DFT results

- PbGe2Se3 (#63): DFT (PBEsol) (remark: doubtful: the cell and its end members may not have kept one structure) excess enthalpy over a mechanical mixture of P63/mmc PbSe and P63/mmc GeSe 22.60 meV per atom